| Crystal | Symmetry | System | Functional | Remark | Result |
|---|---|---|---|---|---|
| monoclinic gallium oxide | - | Zn_Ga-N_O pair, charge +2, spin 1, on the Ga site with 4 O at a mean 1.84 Å and the O site with 3 Ga at a mean 1.91 Å, about C1 symmetry, nucleus: Zn with 3 O at 1.85 to 1.91 Å and 1 N at 2.20 Å, part of the defect, 2.2 Å from the atom with the most spin | PBEsol on HSE06 geometries | the ground state is unsure; the isotropic part lacks core polarization | ⁶⁷Zn isotropic hyperfine interaction A_iso -3.15 MHz; b(⁶⁷Zn) (hyperfine convention A∥ = a + 2b) 3.26 MHz |
| layered hexagonal (held flat) ZnO with Li on 16.7% of the cation sites and Y on 16.7% of the cation sites | - | stress-free, one quasi-random Zn32Li8Y8O48 cell | r2SCAN+rVV10 | - | Zn effective coordination number 4.1; d_mean(Zn), bond length 2.017 angstrom; Li effective coordination number 3.8; d_mean(Li), bond length 2.029 angstrom; Y effective coordination number 4.8; d_mean(Y), bond length 2.187 angstrom |
| AlP (aluminum phosphide) | No. 216 | stretched along [110], otherwise unconstrained | RPBE | - | tensile Cauchy stress σ at a strain of 15% 13.3 GPa; tensile Cauchy stress σ at a strain of 17.5% 14.5 GPa; tensile Cauchy stress σ at a strain of 20% 15.5 GPa; tensile Cauchy stress σ at a strain of 22.5% 16.2 GPa; tensile Cauchy stress σ at a strain of 25% 16.5 GPa; tensile Cauchy stress σ at a strain of 27.5% 16.5 GPa |
| amorphous InGaZnO_x (In/Ga/Zn molar ratio 1/3/6) | - | O atom (bonded to 1 In, 1 Ga and 1 Zn; to 1 In, 1 Ga and 2 Zn without the defect; 3.40 Å from the defect) at an O vacancy (charge +2; the missing O was bonded to 3 In and 1 Zn; nearest metals Zn at 2.4 Å, In at 2.4 Å, In at 2.5 Å, In at 2.7 Å and In at 2.9 Å) | LAK on r2SCAN geometries | such values missed their lab check; a learned potential made the glass; includes a lasting rearrangement of the glass | ¹⁷O QCC (C_Q) 4.59 MHz |
| zinc-blende ZnTe | - | point defect Rh_Zn | r2SCAN+rVV10 | - | d_min(Rh–Te), q = 0 2.65 angstrom; off-center displacement of Rh (charge state 0) 0.07 angstrom; d_min(Rh–Te), q = -1 2.61 angstrom; off-center displacement of Rh (charge state -1) 0.22 angstrom; d_min(Rh–Te), q = -2 2.57 angstrom; off-center displacement of Rh (charge state -2) 0.10 angstrom |
| free-standing (1̄11) slab of monoclinic (P21/c) HfO₂ with 3 cation layers | - | with 4 adsorbed H₂O per face in a 44 Å² surface unit cell | r2SCAN+rVV10 | not checked against measurements | average Bader charge on the cations of cation plane 1, counting inwards from the surface (mean of the two sides) 2.66 e; average Bader charge on the cations of cation plane 2, counting inwards from the surface (mean of the two sides) 2.66 e |
| amorphous ternary oxide containing indium and zinc in a mole ratio of 5 to 1 | - | O atom (neighbours In at 2.02 Å (which has 5 O), In at 2.09 Å (5 O), In at 2.10 Å (3 O); 2.88 Å from the defect) at an O vacancy (charge 0; the missing O was bonded to 1 In and 2 Zn; nearest metals In at 1.7 Å, Zn at 1.7 Å, Zn at 2.6 Å, In at 3.5 Å and In at 3.6 Å), 1 eV broadening applied, energy calibrant: measured ZnO peak | r2SCAN with a full core hole | such values missed their lab check; a learned potential made the glass | O K-edge absorption onset at a cross section of 0.25 Mb 531.24 eV; centre of gravity of the oxygen K-edge X-ray absorption spectrum over 528–548 eV 538.32 eV; energy position of peak 1 of 4 in the O K-edge X-ray absorption near-edge structure 534.1 eV; hν at the 2nd of 4 O K-edge absorption maxima 538.0 eV; energy of the 3rd of 4 absorption maxima at the oxygen K edge 540.6 eV; O K-edge NEXAFS peak position (4th of 4) 546.9 eV |
| amorphous Si₃N₄ with NH₂ and NH surface densities of 4.3 and 4.3 nm⁻² | - | etch step (*N)SiF3 + H2O(g) → *NH + SiF3(OH)(g) (H2O breaking the last Si-N back bond; once the site has reacted with 2 HF), Si center with bond distances of 1.58, 1.58 and 1.58 Å to F and 1.67 Å to N before reaction, 1.67 Å bond cleaved, 1.16 nm² simulation cell | r2SCAN+rVV10 | its edge-sharing tetrahedra may be unusually reactive; one patch of a glass that a learned potential made; one site of one small amorphous model; the surface is metastable, as it has a lower form | ΔZPE of reaction (isolated reactants to isolated products) 0.04 eV |
| second intermediate in the aqueous cleavage of the Si-O bond of Si(NH2)(OH)2-OSiH3 (a cluster model of silicon oxynitride) by H3PO4 with H3O⁺ | - | 3 further explicit waters, etchant at 1 mol/L, its parts already together, associative path; at this point: adduct | B3LYP-D4/C-PCM | - | d(Si–O) for the bond to the leaving group 1.706 angstrom |
| AlN(101̄0) passivated with one NH₂ group per top-layer Al and one H atom per top-layer N | - | reaction N-H* + N-Al(NH2)2* → (N)2Al(NH2)* + NH3 (condensation; following N-H* + AlMe3 → N-AlMe2* + CH4 and then N-AlMe2* + NH3 → N-AlMe(NH2)* + CH4 and then N-AlMe(NH2)* + NH3 → N-Al(NH2)2* + CH4; the grafted Al is bonded to one N and one NH2 of the surface), calculated in a cell of 0.93 square nanometers | RPBE//r2SCAN+rVV10 | not checked against measurements; may be largely strain | reaction barrier 0.49 eV; E_a,rev (from adsorbed products) 0.22 eV |
| short-circuited Pt/BaTiO₃/Pt heterostructure (tetragonal P4mm film, all layers (001)-oriented) | - | 25-cation-plane film with BaO termination, fcc Pt electrodes coherently strained to the film, sharp interfaces, single domain | TASK on r2SCAN+rVV10 geometries | the same calculation in HSE06 missed its lab check | electron SBH at the interface on the tail side of the polarization vector 0.75 eV; Φ_n (P pointing toward the interface) 1.31 eV; E_F − E_V at the interface that the polarisation points away from 1.88 eV; p-type SBH (polarization into the interface) 1.32 eV |
| 4H-silicon carbide | - | Si_C-Al_Si pair, 4H polytype, charge 0, spin 1/2, on the quasi-cubic site of C and the quasi-cubic site of Si, about C3v symmetry, nucleus: Si with 4 C at 1.90 Å, 3.2 Å from the atom with the most spin | r2SCAN on HSE06 geometries | the isotropic part lacks core polarization | isotropic hyperfine interaction with the ²⁹Si nucleus -24.2 MHz; axial spin-dipolar term b of the ²⁹Si A-tensor (A∥ = a_iso + 2b) -0.26 MHz |
| α-cristobalite SiO₂(101) with a single-silanol density of 4.9 nm⁻² | - | reaction O-Mg(C5H5)* + H2 → O-MgH* + CpH (co-reactant's ligand exchange; following O-H* + MgCp2 → O-Mg(C5H5)* + CpH; the grafted Mg is bonded to one O and one OH of the surface), calculated in a cell of 1.63 square nanometers | RPBE//r2SCAN+rVV10 | not checked against measurements | adsorption energy prior to reaction (negative values indicate binding) 0.17 eV; ΔE from infinitely separated reactants to infinitely separated products 0.97 eV; energy change on going from infinitely separated reactants to surface-bound products, before any desorb 0.74 eV; E_des of the gas-phase product 0.23 eV |
| zinc-blende-type GaN alloyed with Zn and W at cation fractions of 12.5% and 4.17%, respectively | - | zero external stress, random alloy modelled by one Ga₄₀Zn₆W₂N₄₈ SQS | DFT (LDA) | not checked against measurements | cell length a 4.482 angstrom |
| amorphous ternary oxide containing gallium and zinc in a mole ratio of 1 to 5 | - | Zn atom (bonded to 4 O and 1 H; to 4 O without the defect; 2.23 Å from the defect) at an O vacancy holding one H (charge -1; as H on metal; the missing O was bonded to 2 Ga and 1 Zn; nearest metals Ga at 1.4 Å, Ga at 1.6 Å, Zn at 1.7 Å, Zn at 3.2 Å and Zn at 3.3 Å) | HSE06 on r2SCAN geometries | such values missed their lab check; a learned potential made the glass; it may ionize in a larger cell; metals trap two of the electrons, and in HSE06 such forms are almost never as stable as charge +1 | ⁶⁷Zn quadrupole coupling constant (C_Q) 18.4 MHz |
| amorphous InGaZnO4 of low density (5.24 g/cm³) | - | O atom (neighbours In at 2.11 Å (which has 4 O), In at 2.14 Å (4 O), In at 2.20 Å (5 O), In at 2.32 Å (6 O); 3.58 Å from the defect) at an O vacancy with one H 4.1 Å away (charge 0; as H on metal; the missing O was bonded to 2 In and 1 Zn; the metals nearest to the vacant site are In at 1.8 Å, In at 1.9 Å, Zn at 2.2 Å, Zn at 2.5 Å and In at 3.5 Å) | DFT (r2SCAN) | a learned potential made the glass; this form is never the stable one in HSE06 | s-projected atomic spin population (PAW sphere) 0.004 electrons; p-projected spin density integrated over the atomic PAW sphere 0.040 electrons |
| ZrSi₂ (zirconium disilicide) | No. 63 | point defect Y_Si, most favorable crystallographically distinct site, rich conditions limited only by the pure elements or spontaneous vacancies, no other intermetallics or compounds included | DFT (r2SCAN) | not checked against measurements | defect formation energy of dissolved Y, Zr-rich chemical potentials, bulk Y reference 1.17 eV; defect formation energy of dissolved Y, Si-rich chemical potentials, bulk Y reference 1.96 eV |
| adsorbate-free Cu(111) | - | surface Cu atom (bonded to 9 Cu, and to N of the adsorbate; 0.3 Å above the adsorbate-free surface's top heavy atom; one of 2 alike) beside intact adsorbed Zr(NMe2)4, θ = 0.67 nm⁻² | r2SCAN ΔSCF on r2SCAN+rVV10 geometries | its lab check passed, but had no case like this | E_B(Cu 2p3/2) (E_F = 0, calibrated to one experimental line) 932.60 eV; Cu 2p3/2 CLS relative to the substrate component -0.21 eV; initial-state part of BE(Cu 2p3/2) − BE(substrate Cu 2p3/2) -0.10 eV; Cu 2p3/2 final-state shift vs. the substrate line -0.11 eV |
| the aqueous equilibrium [Cu(NH2OH)2(H2O)4]²⁺ + NH2OH ⇌ [Cu(NH2OH)3(H2O)3]²⁺ + H2O | - | ligand, in any protonation state: hydroxylamine | ωB97M-V/SMD//B3LYP-D4 with 12 explicit outer waters | this method missed its lab check; the method's mean absolute error on like measurements is 2.5 log units | log10 of the stability constant at 25 °C 3.3; standard reaction Gibbs energy at 25 °C -19.0 kJ mol⁻¹ |
| amorphous Si₃₀B₈O₇₂ (borosilicate glass, 4 B : 15 Si) | - | one NH3 molecule, at one cell's bottleneck, in a ring of 7 Si, 1 B and 8 O atoms, centred 1.77 Å from the nearest atom of the undisturbed glass, closest contact H to O 2.14 Å | transition-state theory on r2SCAN+rVV10 | not checked against measurements; the glass is a bond-switching model; may hold only below about 10^-2 Pa; a lower path may be missing; uncertain by an order of magnitude or more; a real film may be far more permeable | log10 permeability coefficient (mol m⁻¹ s⁻¹ Pa⁻¹) for that cell at 25 °C, dilute gas -23.0 |
| bare Ni(111) substrate | - | ordered monolayer of the thiol C12H10S (R-SH → RS* + ½ H2, R = biphenyl-4-yl) | rev-vdW-DF2 | this kind of calculation missed its lab check | surface coverage that minimizes the energy per molecule (out of 3.21, 3.85 and 4.81) 3.21 molecules/nm² |
| TiSi₂O₆ in the amorphous state | - | one He atom, at one cell's bottleneck, in a ring of 3 Ti, 3 Si and 6 O atoms, centred 2.26 Å from the nearest atom of the undisturbed glass, closest contact He to O 2.40 Å | r2SCAN+rVV10 | not checked against measurements; a learned potential made the glass | permeation energy barrier ΔE_perm (top of the easiest pathway through the glass, with the free gas as zero) 0.25 eV; ZPVE contribution to the permeation energy barrier 0.05 eV |
| ordered Hf₀.₅Zr₀.₅O₂ | No. 7 | Sc_Hf-La_Zr pair, polar orthorhombic phase, Hf and Zr in alternate (001) planes, charge -1, spin 1/2, about C1 symmetry, nucleus: Hf with 7 O at 2.03 to 2.26 Å, 3.98 Å from the atom with the most spin | PBEsol on HSE06 geometries | this charge is never the stable one | spin density integrated over the atom's Voronoi cell 0.008 electrons |
| oxygen vacancy (V_O) close to the interface between amorphous Y₂O₃ and amorphous SiO₂ | - | 1.7 Å into the amorphous Y₂O₃ from interface 1, site bonded to 4 Y, E_F at the VBM of amorphous Y₂O₃, vs. O₂ molecules | HISS | one site in one model; not converged with the cell's size; a lower structure may be missing; not checked against measurements | E^f (q = +2) -2.76 eV |
| bare GaAs(110) | - | N atom (bonded to 2 C and Ta, and to Ga of the surface) of intact adsorbed Ta(NMe2)5, coverage 0.74 per nm² | r2SCAN+rVV10 | - | distance from N to its nearest bonded C neighbour 1.47 angstrom; longest N–C bond 1.48 angstrom; d(N–Ta) 2.38 angstrom; r(N_ads–Ga_surf) 2.03 angstrom; height above the topmost non-hydrogen atom of the adsorbate-free surface 1.7 angstrom |
| m-HfO₂(010) sandwiched by Pt(111) electrodes | - | Hf atom (bonded to 5 O at 1.99 to 2.22 Å, 1 H at 2.31 Å and 1 Pt at 3.00 Å; bonded to the added H; 3.0 Å into the monoclinic HfO2(010) from the electrode's outer plane) at H on O's site (1.7 Å into the monoclinic HfO2(010) from the electrode's outer plane) in a stack | PBEsol ΔSCF on r2SCAN geometries | atoms' shifts narrowly missed their lab check; one small model of the interface; the frozen core made Hf's shifts 21% too large in test molecules | Hf 4f CLS vs. the same atom with the defect absent 0.19 eV; initial-state Hf 4f binding energy shift relative to the same atom in the defect-free structure 0.28 eV; ΔE_B^final(Hf 4f), screening term only, vs. the same atom without the defect -0.09 eV |
| N₂O* dissociation to N₂* and O* on the Rh(111) surface at a Cp precoverage of 1.9 nm⁻² | - | 1.57 nm² of surface per periodic cell | rev-vdW-DF2 | this method missed its lab check on clean surfaces' barriers; the clean surface's cell may differ in width | ΔE_TS relative to the clean surface (gas-phase reference for both) -0.30 eV |
| a single H adatom on monolayer 1T-HfSe2 | - | - | r2SCAN+rVV10 | may depend on the cell and k-mesh | nearest-neighbor Se distance at the lowest-energy site 1.47 angstrom; adatom z coordinate at its ground-state site, with the clean surface's topmost atom at z = 0 1.33 angstrom; Bader charge at the preferred adsorption site 0.00 e; unsigned Hirshfeld spin moment of the adatom in its ground-state adsorption site 0.00 μ_B |
| [Hf(HPO₄)(H₂PO₄)(OH)₃(H₂O)]²⁻ in aqueous solution | - | distorted octahedral, singlet, ligand bound by 2 phosphoryl O, protonated at phosphoryl O ×3; ligand, in any protonation state: phosphate | ωB97M-V/SMD//B3LYP-D4 with no outer waters | - | Hf IAO atomic charge 1.70 e; q_IAO(H₂PO₄ ligand) -0.92 e; q_IAO(HPO₄ ligand) -1.41 e; IAO group charge averaged over the hydroxide ligands -0.48 e; IAO fragment charge of coordinated H2O 0.08 e; q_IAO(most positive H) 0.422 e |
| gaseous Mo(iPrCp)2H2 | - | name: dihydridobis(isopropylcyclopentadienyl)molybdenum | G0W0@ωB97X-D3(BJ)//ωB97X-D3(BJ) | not checked against measurements | ionisation energy of occupied level 1, counted from the highest, degenerate levels grouped 6.0 eV; ionisation energy of occupied level 2, counted from the highest, degenerate levels grouped 8.5 eV; ionisation energy of occupied level 3, counted from the highest, degenerate levels grouped 8.9 eV; ionisation energy of occupied level 4, counted from the highest, degenerate levels grouped 9.2 eV; ionisation energy of occupied level 5, counted from the highest, degenerate levels grouped 9.3 eV; ionisation energy of occupied level 6, counted from the highest, degenerate levels grouped 9.5 eV |
| aqueous acid attack by H₃O⁺ on cluster-modeled GaSb (GaCl₂(H₂O)-SbH₂) with hydrolytic Ga-Sb bond rupture | - | extra explicit H2O: 3, etchant: 1 mol/L, reaction type: hydrolysis | PBE0-D3(BJ)/SMD//B3LYP-D4 | this method missed its lab check; includes the metal's uptake of water; the metal may hold too few waters | free energy ΔG of the uncleaved intermediate (no group other than water added to the metal) measured from the separate reactants at 25 °C 60.5 kJ mol⁻¹ |
| the aqueous cleavage of the Si-O bond of Si(OSi(OH)3)F2-OSi(OH)3 (a cluster model of SiO2) by water (helped by H3PO4) | - | 3 further explicit waters, etchant at 1 mol/L, associative path | r2SCAN-D4/SMD//B3LYP-D4 | this method missed its lab check; the change with temperature is unreliable | log10 of the reaction rate per bond in 1/s from the Eyring equation at 80 °C with 1 M etchant 5.1; log10 of the reaction rate per bond in 1/s from the Eyring equation at 160 °C with 1 M etchant 4.4 |